First-principles data

## the reaction CH3Br* → CH3* + Br* on Mo(321)
RPBE//rev-vdW-DF2 results
remark: not checked against measurements
reaction energy (each species adsorbed separately): -2.60 eV

## IGZO in P2/m, #10, Mg–H defect pair (Mg_Zn–Hᵢ), Ga and Zn ordered in rows, charge +1, C1 symmetry, atom: the defect's H, with 1 O as neighbours
DFT (r2SCAN) results
on-site force constant (stiffest axis, with all other atoms held): 46.7 eV/Å²
on-site force constant (middle axis, with all other atoms held): 2.61 eV/Å²
on-site force constant (softest axis, with all other atoms held): 1.52 eV/Å²
harmonic zero-point energy with H less that with D: 88 meV

## AlPd (201) surface in P2₁3, #198, outer planes as cut: Pd/Al/Al/Al at depths of 0.0/0.2/0.5/0.9 Å
rev-vdW-DF2 results
remark: not checked against measurements
surface energy (at mid-range chemical potentials): 1.88 J/m2
surface energy (Al-poor limit): 2.02 J/m2
surface energy (Al-rich limit): 1.74 J/m2

## GaAs (space group F-43m) doped with 8.1×10²⁰ cm⁻³ Sn occupying 3.7% of the Ga sublattice, regularly spaced neutral dopants, constrained to the pristine r2SCAN cell, no SO coupling
LAK on r2SCAN geometries results
remark: not checked against measurements
shift of the valence band edge on doping (aligned at the host's cores): -0.043 eV
spectral weight kept by the valence band edge: 100 %
share of the valence band edge on Sn: 1.1 %
shift of the conduction band edge on doping (aligned at the host's cores): -0.101 eV
spectral weight kept by the conduction band edge: 88 %
share of the conduction band edge on Sn: 7.5 %